Simulation summary

V2RhPt3 [Pmm2], (110) surface, 8.7 Å film by SG4 -> density of states within about 0.2 eV of the Fermi level 1.102 states/eV per atom